DFT results

Task: estimate the SCAN+rVV10 result for Mn6Bi2P in P-62m, no. 189.
Answer: net magnetic moment 2.33 μB per atom

Task: estimate the PET-OMat-S+D3(BJ) (machine-learned potential) result for HfZr2S3Se3 in Cm, no. 8 (+1.6% biaxial strain parallel to (001)).
Answer: volume 23.6 Å³ per atom

Q: What does r²SCAN give for Sr2RhCoN in P4/mmm?
A: The transverse speed of sound in a polycrystal is 2.581 km/s and the elastic Debye temperature is 306.0 K.

Q: What does M06-SX give for Mg2Hg4Se4TeS in Cm?
A: The calculated band gap is 1.08 eV.

Q: What does r²SCAN give for BaRu2Ge2 in Fddd, no. 70 (at 1.5 gigapascals)?
A: The longest distance from Ba to its first shell of neighbours is 3.709 Å and the change in volume is -1.435 %.

Task: estimate the HISS result for V2TiReS8 in Pmm2, no. 25.
Answer: largest spin moment on one atom 1.112 μB

Q: What does r²SCAN give for Cr3Ir in Pm-3n (+3% biaxial strain in the (001) plane)?
A: The calculated band gap is 0.00 eV.
Measurements on unstrained Cr3Ir (Pm-3n) find a band gap of 0 eV (a metal, no gap).

Task: estimate the LDA result for Co2Au2CuSb in P-6m2, no. 187.
Answer: net magnetic moment 0.29 μB per atom